Zn₃CdSe₃Te [Cm], uniaxial strain ε = -3% along [001] by Stillinger-Weber (force field) (remark: without LO-TO splitting) -> highest Γ-point phonon frequency 320 cm^-1
BaGeAs [P6̄m2] by PET-MAD-S 1.6 (machine-learned potential) -> bulk modulus K 44 GPa
GaAl₂Sc₃N₆ [P3m1] by r2SCAN+D3(BJ) (remark: without LO-TO splitting) -> highest Γ-point phonon frequency 804 cm^-1
NbAlBa₂O₆ [Fm3̄m] by HSE06 -> calculated minimum direct band gap 4.603 eV
HfLa₂SrO₆ [R3] by r²SCAN -> second-order elastic constant C13 68.03 GPa, second-order elastic constant C33 118.8 GPa, second-order elastic constant C44 48.64 GPa, VRH Poisson's ratio 0.307, longitudinal acoustic velocity (polycrystalline average) 5.150 km s⁻¹, polycrystalline transverse sound velocity 2.718 km s⁻¹
Sn₂Ta₃Hf₃ [R32] by r²SCAN (remark: doubtful) -> alloy formation enthalpy from the Pm3̄n parent compounds Hf₃Sn and Ta₃Sn 50.85 meV/atom
AgCdBaGe₂ [I4̄m2] by PBEsol -> mean density of states in a window of roughly ±0.2 eV centred on E_F 0.271 states/eV per atom, G_Hill 35.79 GPa, VRH Young's modulus 89.70 GPa, second-order elastic constant C11 107.0 GPa, second-order elastic constant C12 29.46 GPa, second-order elastic constant C13 44.42 GPa
TaAgO₃ [C2/m] by PBEsol (remark: without LO-TO splitting) -> highest Γ-point phonon frequency 913 cm^-1
Mo₈W [I4/mmm], (100)-plane biaxial strain: +1.2% by HSE06 -> calculated VBM–CBM gap 0.0 eV
In₂La₃ [Immm] by HSEsol+SOC -> calculated VBM–CBM gap 0.0 eV
Al₄FeMn₃ [P4/mmm] by AM05 -> magnetic moment 0.8 μB per atom
CuAlTi₂ [P4/mmm] by PBEsol (remark: without LO-TO splitting) -> highest Γ-point phonon frequency 368 cm^-1
HfBaN₂ [P4/nmm] by r²SCAN (remark: without LO-TO splitting) -> highest Γ-point phonon frequency 717 cm^-1
Re₂S₂TeSe [Imm2] by HISS -> atomic volume 20 Å³/atom
SrCrF6 [P312] by PBEsol -> softest optical mode frequency at q = 0 (negative if unstable) 12.83 cm^-1
NaGeP [P3m1] by r2SCAN-L -> atomic volume 22 Å³/atom